Ca3AsP2 in #189; r2SCAN+rVV10; As 4s orbital occupancy per atom 1.7; occupied As 4s band centre relative to the VBM -10.52 eV; As 4p orbital occupancy per atom 4.5; occupied As 4p band centre relative to the VBM -2.39 eV; P 3p orbital occupancy per atom 4.5; occupied P 3p band centre relative to the VBM -2.56 eV
filled skutterudite Co4InSb12; r²SCAN; computed band gap with SOC 0.00 eV
Y2TiIr3Si4 in #115; r²SCAN; Re(ε) at 633 nm -4.5; ε″(633 nm) 16
TiZn16 in #63; r²SCAN; bare intraband plasma frequency ħω_p 3.74 eV; lowest principal unscreened plasma frequency 3.24 eV; lowest volume plasmon energy E_p 13.04 eV; LSPR quality factor −ε′/ε″ (λ = 633 nm) 0.19; solar absorptance of an opaque sample 30 %; visible transmittance T_vis at a film thickness of 10 nm 9 %
RhZnGe in #129; r²SCAN; rhodium 4d density of states at the Fermi energy per eV per rhodium atom 0.45; zinc 3d density of states at the Fermi energy per eV per zinc atom 0.006; germanium 4s density of states at the Fermi energy per eV per germanium atom 0.075; germanium 4p density of states at the Fermi energy per eV per germanium atom 0.27
MoPt2Zn in #123; r²SCAN; molybdenum 4d density of states at the Fermi energy per eV per molybdenum atom 0.88; platinum 5d density of states at the Fermi energy per eV per platinum atom 0.37; zinc 3d density of states at the Fermi energy per eV per zinc atom 0.009
CeIrSn in #189; r²SCAN; Ce 5d orbital occupancy per atom 2.4; cerium 5d band centre (filled states only, Fermi level at zero) -2.70 eV; Ce 4f orbital occupancy per atom 1.1; cerium 4f band centre (filled states only, Fermi level at zero) -0.79 eV; Ir 5d orbital occupancy per atom 8.0; iridium 5d band centre (filled states only, Fermi level at zero) -2.68 eV
Cs2NaCrI6 in P-3m1; HSE06; computed band gap 1.95 eV
Sr2AlSbSe5 in #36; r2SCAN+rVV10 shifted to the HSE06 gap; index of refraction for a-polarized light (589 nm) 3.34; real part of the refractive index for E ∥ b at 589 nm 3.07; refractive index n_c at 589 nm 3.25
AgTi3Te6 in #148; r2SCAN+rVV10; V_zz at the Ag nucleus -1.63 ×10²¹ V/m²; EFG asymmetry (Ag) 0.00; V_zz at the Te nucleus -10.6 ×10²¹ V/m²; EFG asymmetry (Te) 0.87
BaAuAl2Si in #107; r²SCAN; V_zz at the Ba nucleus 6.76 ×10²¹ V/m²; EFG asymmetry (Ba) 0.00; modulus of the barium nuclear quadrupole coupling e²Qq/h 38.6 MHz; highest pure quadrupole resonance frequency of barium 19.3 MHz; V_zz at the Al nucleus 2.05 ×10²¹ V/m²; EFG asymmetry (Al) 0.63
V2RhIr9 in #123; r²SCAN; absorption cross section per particle volume (C_abs/V) for a small sphere immersed in water, 400 to 700 nm 6.7 μm²/μm³; absorption cross section per particle volume (C_abs/V) for a small sphere immersed in water, 700 to 1350 nm 2.3 μm²/μm³